Computed values

## Sc3Rh2In3 (P-62m, #189)
PBEsol results
calculated band gap: 0.00 eV

## CuSi2P3 (Imm2, #44)
vdW-DF2 results
volume per atom: 19.4 Å^3/atom

## Ca2V2O7 (calcium pyrovanadate) (P-1, #2), +2% biaxial (001) strain at constant perpendicular cell length
r²SCAN results
lowest Γ-point phonon frequency excluding acoustic modes (imaginary reported as negative): 61.79 1/cm
⟨ε∞⟩: 3.701
mean long-wavelength refractive index: 1.924

## Ba2Sr2AsSbI2 (P2/m), on the lattice of Ba2Sr2AsSbBr2
r²SCAN results
remark: without LO-TO splitting
highest Γ-point phonon frequency: 155 1/cm

## YVOSe2 (C2/m, #12)
r²SCAN results
density of states N(E) averaged over approximately EF ± 0.4 eV: 0.233 states/eV per atom
spin polarization near EF: 89.62 %
largest on-site spin moment: 1.943 μB

## RbCaSbBr6 (P312, #149)
HISS+SOC results
lowest Γ-point phonon frequency excluding acoustic modes (imaginary reported as negative): 23.45 1/cm

## Cs3H2F (Immm, #71), at 1.5 GPa
r2SCAN+SOC results
calculated band gap: 3.11 eV

## SnSiGe2 (Fmm2), +4.5% biaxial strain in the (010) plane
PET-OMat-S (machine-learned potential) results
strain-induced change in total energy: 33.19 meV atom⁻¹
mean in-plane stress σ∥ (positive = tensile): 3.945 GPa

## MoPtAl2 (P4/mmm)
mTASK results
density of states N(E) averaged over approximately EF ± 0.2 eV: 0.613 states/eV per atom
average vF: 3.705 10⁵ m/s

## Sn3PtS4Se2Te2 (Cm, #8)
r2SCAN+D3(BJ) results
average distance from Pt to its 6 nearest neighbors: 2.537 Å
average distance from Sn to its 6 nearest neighbors: 2.687 Å

## Li2MgSnSe3S (P1, #1)
r²SCAN results
ΔEf: -1.14 eV/atom

## Bi2O2Se (bismuth oxyselenide) (I4/mmm, #139)
r²SCAN results
remark: without LO-TO splitting
highest Γ-point phonon frequency: 434 1/cm

## LaGdCo6B4 (P6/mmm)
LDA+U results
net magnetization: 0.59 μB/atom

## YCuSe2 (R-3m)
PET-MAD-S 1.6 (machine-learned potential) results
volume per atom: 29.3 Å^3/atom

## Ag4IrCu (I422, #97)
r²SCAN results
calculated density: 11.29 g/cm³
nearest-neighbor distance averaged over all atoms: 2.635 Å
length of lattice vector a: 6.397 Å
cell parameter along the c axis: 4.941 Å
mean distance between the silver site and the 15 closest atoms: 3.070 Å

## Rh3Cu6In2Sn (C2/m, #12)
vdW-DF-cx results
density of states N(E) averaged over approximately EF ± 0.4 eV: 0.312 states/eV per atom

## MgBi2O6 (P-31m, #162)
SevenNet-0 (machine-learned potential) results
remark: without LO-TO splitting
highest Γ-point phonon frequency: 525 1/cm

## Ca2Ta2O7 (Fd-3m)
HSE06 results
calculated band gap: 3.79 eV

## NiAs-type IrSn (P63/mmc, #194)
LDA results
density of states N(E) averaged over approximately EF ± 0.2 eV: 0.384 states/eV per atom
average vF: 7.933 10⁵ m/s

## ZrTi2PdO (I4/mcm, #140)
PBEsol results
remark: without LO-TO splitting
highest Γ-point phonon frequency: 572 1/cm

## YCuOS (R-3m, #166)
SevenNet-l3i5 (machine-learned potential) results
remark: without LO-TO splitting
highest Γ-point phonon frequency: 439 1/cm

## PbSiC (Cm, #8)
r²SCAN results
calculated density: 6.083 g/cm³
nearest-neighbor distance averaged over all atoms: 2.037 Å
length of lattice vector a: 11.21 Å
b-axis lattice constant: 3.164 Å
cell parameter along the c axis: 8.123 Å
d_avg (Pb site to first-shell neighbours): 2.995 Å

## Hf2RuZn (P4/mmm)
PBEsol results
directionally averaged resistivity–mean free path product: 24.07 10⁻¹⁶ Ω m²
ρλ figure of merit for basal-plane transport: 26.54 10⁻¹⁶ Ω m²
c-axis resistivity–mean free path product: 20.31 10⁻¹⁶ Ω m²
polycrystalline Poisson's ratio ν (Hill average): 0.307
longitudinal sound speed in the polycrystalline material: 4.459 km/s
transverse elastic wave velocity in the polycrystal: 2.353 km/s

## Zn3CdC4N8 (R-3m, #166)
PET-OMAD-S (machine-learned potential) results
elastic tensor component C44: 9.89 GPa
highest Γ-point phonon frequency of the simulation cell: 2049 1/cm
mixing enthalpy with respect to R-3m CdCN2 and R-3m ZnCN2: 11.59 meV atom⁻¹
polycrystalline Poisson's ratio ν (Hill average): 0.383